DFT results

## PH4Br (space group P4/nmm, tetragonal), two-dimensional (2D) nanosheet, 3L
HISS results
ionisation energy: 8.25 eV

## Ir2Si (space group Pnma, orthorhombic), Si-site Cu, 1 in every 8 substituted
TASK results
density of states within about 0.4 eV of the Fermi energy: 0.464 states/eV per atom

## LaCoGe3 (space group I4mm, tetragonal), Ge-site In (5-fold site), 1 in every 15 substituted
r2SCAN+rVV10+SOC results
density of states within about 0.4 eV of the Fermi energy: 0.379 states/eV per atom

## TaPd14Cu (space group P4/mmm, tetragonal), neutral Pd vacancy (site 3 of 5), 32 atoms per supercell, pure elements as reference
DFT-HSE06 results
remark: doubtful: it includes the strain energy of another functional's geometry
defect formation energy: 1.60 eV

## BaSr3Sb2O (space group I4mm, tetragonal), (100) face, 5.0 Å slab
HISS results
ionisation energy: 2.68 eV

## Sc4Ag2InAl (space group R-3m, rhombohedral), (10-10) face, 7.0 Å slab
DFT-PBEsol results
surface energy: 1.48 J m⁻²

## Zr5AlSb3 (space group P6_3/mcm, hexagonal), neutral Sb-on-Al antisite defect, calculated in a cell of 36 atoms
DFT-HSE06 results
density of states within about 0.4 eV of the Fermi energy: 0.378 states/eV per atom

## SnPd7Te8 (space group P2/m, monoclinic), intermediate pair configuration
DFT-PBEsol results
remark: doubtful
E(pair) − E(isolated defects): -0.068 eV

## SrPtZn (space group P-62m, hexagonal)
r2SCAN+SOC results
enthalpy of formation: -0.67 eV atom⁻¹

## Rh9BiP5 (space group P1), middle pair
DFT-PBEsol results
density of states within about 0.4 eV of the Fermi energy: 0.376 states/eV per atom
E(pair) − E(isolated defects): 0.648 eV

## Li2MgMnF6 (space group R3), Cd substituting for Li (site 1 of 2), 1 in 8
WC results
remark: doubtful: it includes the strain energy of another functional's geometry
substitution energy E_sub: 5.01 eV

## Co3PdNi4 (space group Pmm2, orthorhombic), Co-site Ga (next to 6 Co, 2 Ni and 4 Pd), 1 in every 12 substituted
DFT-r2SCAN results
density of states within about 0.4 eV of the Fermi energy: 0.937 states/eV per atom
DOS spin polarization near E_F: -69.42 %
net spin magnetization integrated over the cell: 32.94 μB
maximum spin magnetic moment on a single atom: 2.050 μB